crystal & space group & case & theory & remark & result \\
\hline
Sr2CuInO3Se & P4/nmm & - & hybrid DFT (HSE06) & - & formation energy from the elements -1.90 eV/atom \\
CdGe4Te5 & I4/mmm & - & DFT (PBEsol) & - & minimum optical phonon frequency ω_min at the Γ point (imaginary modes negative) -69.80 cm-1 \\
KBrCl2 & R-3m & - & hybrid DFT (HSE06) & without LO-TO splitting & highest optical phonon frequency at Γ 284 cm-1 \\
epsilon-Au3In & - & - & rMS-RPBEl & - & DOS near EF (about ±0.2 eV) 0.301 states/eV per atom \\
Y2InGe & Amm2 & - & SevenNet-0 (machine-learned potential) & - & formation energy from the elements -0.70 eV/atom \\
calcium hexafluoroplumbate(IV) (CaPbF6) & Fm-3m & - & DFT (r2SCAN) & - & minimum optical phonon frequency ω_min at the Γ point (imaginary modes negative) -30.19 cm-1; average ε∞ 1.973; direction-averaged n(0) 1.405; birefringence Δn (ne − no) 0.000 \\
MoSi2 & P4/mmm & - & DFT (r2SCAN) & - & DOS near EF (about ±0.2 eV) 0.580 states/eV per atom; directionally averaged bare plasma frequency 7.412 eV; ab-plane unscreened plasma frequency 6.862 eV; unscreened plasma frequency along c 8.405 eV; bulk resistivity × MFP, directional mean 7.294 10⁻¹⁶ Ω m²; bulk resistivity × MFP, basal plane 8.610 10⁻¹⁶ Ω m² \\
BaCu2Si & R-3m & - & r2SCAN+rVV10 & - & mean atomic volume 20.9 Å³ per atom \\
KCuCl2 & I-42d & +0.75% biaxial strain in the (001) plane & DFT (PBEsol) & - & mean atomic volume 23.4 Å³ per atom \\
TaW2Mo2 & I4/mmm & - & hybrid DFT (HSE06) & - & calculated E_gap 0.00 eV \\
BaInAs & P3m1 & - & rSCAN & - & formation energy from the elements -0.88 eV/atom \\
In4NSbPAs & Cm & +0.75% uniaxial strain along [010] & AM05 & - & calculated E_gap 0.00 eV \\
BaMnFeP2 & I-4m2 & - & PBEsol+SOC & doubtful & calculated E_gap 0.00 eV \\
Sc3HfZr2Ni6 & C2/m & under biaxial strain of +2% in the (001) plane & PET-MAD-S 1.6 (machine-learned potential) & - & strain energy Es 5.746 meV per atom; average in-plane stress (σxx + σyy)/2 (tensile > 0) 2.065 GPa \\
Ta2ZrMoP4 & Pmm2 & using the Ta2NbMoP4 cell parameters & rMS-RPBEl & - & DOS near EF (about ±0.2 eV) 0.247 states/eV per atom \\
Ir2Si3 & P63/mmc & - & hybrid DFT (HSE06) & - & minimum optical phonon frequency ω_min at the Γ point (imaginary modes negative) 65.69 cm-1 \\
Ta2Ni2Sn & Cmmm & - & hybrid DFT (HSE06) & - & minimum optical phonon frequency ω_min at the Γ point (imaginary modes negative) 74.86 cm-1 \\
CsK2RbAu2P2 & Pm & under biaxial strain of -2% in the (001) plane & r2SCAN+D3(BJ) & - & mean atomic volume 29.4 Å³ per atom \\
Fe2PtPd & P4/mmm & +1.6% biaxial strain in the (001) plane & hybrid DFT (HSE06) & - & calculated E_gap 0.00 eV \\
Cu4Zn2Si2Se5S3 & P1 & - & DFT (r2SCAN) & - & mean atomic volume 19.9 Å³ per atom \\
Sc2CuPd & Fm-3m & using the Sc2PtPd cell parameters & DFT-LDA & - & DOS near EF (about ±0.2 eV) 0.737 states/eV per atom; mean Fermi speed 4.784 10⁵ m/s \\
AgAl2O3I & Cm & - & DFT (r2SCAN) & - & calculated density 4.993 g/cc; average nearest-neighbor distance ⟨dNN⟩ 1.987 Å; a-axis length 10.73 Å; unit cell dimension b 3.266 Å; lattice parameter c 6.488 Å; angle β between the conventional lattice vectors a and c 100.1 ° \\
LaOH & F-43m & - & DFT (r2SCAN) & - & formation energy from the elements -2.40 eV/atom \\
PtRh & R-3m & - & N12 & - & bulk resistivity × MFP, basal plane 3.583 10⁻¹⁶ Ω m²; ρλ along the c-axis 3.458 10⁻¹⁶ Ω m² \\